Task: estimate the GGA-PBEsol result for Be3ZnS2Se2 (R3m) ((0001) biaxial strain, ε∥ = -4.5%, ε⊥ = 0).
Answer: static dielectric constant ε0 8

Q: What does r²SCAN give for calcium selenogallate (Cccm)?
A: The static dielectric constant ε0 is 12.

Q: What does GGA-PBEsol give for MgAl2O4 spinel (Fd-3m) (-1.2% uniaxial strain along [111])?
A: The static dielectric constant ε0 is 8.
Experiment gives unstrained MgAl2O4 (spinel, Fd-3m) a static permittivity of 8.5.

Task: estimate the GGA-PBEsol result for K2CaSn2S4 (C2/m) (+3.6% biaxial strain in the (100) plane, other dimensions held) (remark: doubtful).
Answer: static dielectric constant ε0 14

Task: estimate the r²SCAN result for Mg2CdHgS2Se2 (Pmm2).
Answer: static dielectric constant ε0 10

Task: estimate the r²SCAN result for SrCaZrPbO6 (R3).
Answer: static dielectric constant ε0 22

Q: What does GGA-PBEsol give for Li2AcBSeS3 (Cm)?
A: The static dielectric constant ε0 is 12.

Q: What does r²SCAN give for HfTi2SiC4 (P3m1) ((0001) biaxial strain, ε = -0.8%) (remark: doubtful)?
A: The static dielectric constant ε0 is 22.